Computed values

formula, case, theory, remark, Bader electrons gained by the electrode from the defect, Bader charge on Sr [e]
Sr on Al's site in a stack of amorphous Al₂O₃ between Mo(110) electrodes with 6.2 more O per nm², "2.4 Å from the outermost electrode plane at interface 1, site bonded to 5 O, 8.9×10¹³ cm⁻²", LAK, one site in one model, -0.41, 1.53